1. (10-11)-oriented BaSr<sub>2</sub>O<sub>3</sub> surface [P-3m1, trigonal], top layer half a plane of Ba, then O, from the bulk band edges: DFT (r2SCAN) valence band maximum below the vacuum level 3.33 eV
2. Sr<sub>2</sub>NF [Fd-3m, cubic], vacant F site: hybrid DFT (HSE06) (1+/0) thermodynamic transition level above the valence band edge 0.90 eV, (1+/0) thermodynamic transition level below the conduction band edge 1.55 eV, (0/1−) thermodynamic transition level above the valence band edge 1.97 eV, (0/1−) thermodynamic transition level below the conduction band edge 0.47 eV
3. (100)-oriented Na<sub>14</sub>LiBa<sub>14</sub>N<sub>6</sub> surface [Fm-3m, cubic], top layer N, then 4 Ba: DFT (r2SCAN) work function φ 2.05 eV
4. Cu2BeSnSe4 [I-4], Al on Be's site: DD-RSH-CAM (1+/0) thermodynamic transition level above the valence band edge 1.52 eV, (1+/0) thermodynamic transition level below the conduction band edge 0.01 eV
5. Y3CuGeSe7 [P63], Tb on Y's site, in the growth that favours it most: r2SCAN with HSE06 band edges ΔH<sub>f</sub> (E<sub>F</sub> = E<sub>VBM</sub> + E<sub>g</sub>/2) 0.01 eV
6. sulvanite (Cu<sub>3</sub>VS<sub>4</sub>), Si at the vanadium position: hybrid DFT (HSE06) (0/1−) thermodynamic transition level above the valence band edge 0.49 eV, (0/1−) thermodynamic transition level below the conduction band edge 1.55 eV
7. cubic In<sub>2</sub>O<sub>3</sub>, K at the In position, 8a position with (x, y, z) = (0, 0, 0): DD-RSH-CAM (0/1−) thermodynamic transition level above the valence band edge 2.03 eV, (0/1−) thermodynamic transition level below the conduction band edge 1.66 eV, (1−/2−) thermodynamic transition level above the valence band edge 2.31 eV, (1−/2−) thermodynamic transition level below the conduction band edge 1.39 eV
8. (110)-oriented sulvanite-type Cu<sub>3</sub>TaS<sub>4</sub> surface, top layer half a plane of Cu<sub>2</sub>S<sub>2</sub>, then CuTaS<sub>2</sub>, from the bulk band edges: hybrid DFT (HSE06) valence band maximum below the vacuum level 5.50 eV
9. Sn2(BF4)F3 [Pnma], (101) surface, ending in 2 F over B, from the bulk band edges: hybrid DFT (HSE06) valence band maximum below the vacuum level 7.60 eV
10. MgAl<sub>2</sub>S<sub>4</sub> [R-3m, rhombohedral], Si at the Al position: r2SCAN+rVV10 with HSE06 band edges ZPL position for hole capture by a center of charge -1 1.67 eV, relaxation energy for hole capture in charge state -1 0.95 eV, mean phonon energy ħω for hole capture at q = -1 37 meV, lower bound on the Huang–Rhys factor S for hole capture in charge state -1 25.7, classical activation energy for non-radiative capture of a hole by the defect with charge -1 0.13 eV, emission maximum assuming radiative hole capture by a center of charge -1 0.71 eV
11. Ba2NdBiO6 [C2/m], (11-1) surface, ending in O over NdBiO2, from the bulk band edges: hybrid DFT (HSE06) (remark: 4f levels left out) conduction band minimum below the vacuum level 2.42 eV
12. Ag2HgSiSe4 [I-42m], (103) surface, ending in Se over Si and, on the other side, ending in Ag over Se: r2SCAN+rVV10 avg. surface energy γ<sub>s</sub> 0.43 J m⁻², average isotropic surface stress (positive = tensile) 0.3 N/m